DFT results

Within PBE0-D3(BJ), gaseous YCp3(NH3) is found to have a minimum Y-C distance from the central atom to a ligand of 2.682 Å, a maximum Y-C distance between the central atom and its ligands of 2.739 Å, an Y-N bond length (central atom to ligand) of 2.497 Å, an intrinsic atomic orbital charge on the central Y of 1.18 e and a net Bader charge on the Y center of 1.96 e.
gaseous YCp2(iPr) was studied in PBE0-D3(BJ), where its minimum Y-C distance from the central atom to a ligand equals 2.368 Å, its maximum Y-C distance between the central atom and its ligands equals 2.641 Å, its intrinsic atomic orbital charge on the central Y equals 1.20 e and its net Bader charge on the Y center equals 1.91 e.
gaseous YCp2I was studied in PBE0-D3(BJ), where its minimum Y-C distance from the central atom to a ligand equals 2.601 Å, its maximum Y-C distance between the central atom and its ligands equals 2.613 Å, its Y-I bond length (central atom to ligand) equals 2.894 Å, its intrinsic atomic orbital charge on the central Y equals 1.17 e and its net Bader charge on the Y center equals 1.94 e.
Within PBE0-D3(BJ), gaseous YCp2H is found to have a minimum Y-C distance from the central atom to a ligand of 2.615 Å, a maximum Y-C distance between the central atom and its ligands of 2.625 Å, an Y-H bond length (central atom to ligand) of 2.005 Å, an intrinsic atomic orbital charge on the central Y of 1.20 e and a net Bader charge on the Y center of 1.95 e.